Calculated properties

Formula, Symmetry, Method, Estimated energy of Ce³⁺'s lowest 4f-5d absorption [eV]
Ba3Pb2(BO3)3Br, "C2221, orthorhombic", "r2SCAN+U ΔSCF, scaled to measurement", 3.91
Ba2Mg2(PO4)2(SeO3), "P21/c, monoclinic", "r2SCAN+U ΔSCF, scaled to measurement", 4.24
SrAs2O6, "P-31m, trigonal", "r2SCAN+U ΔSCF, scaled to measurement", 3.76
YScSi2O7, "C2, monoclinic", "r2SCAN+U ΔSCF, scaled to measurement", 3.47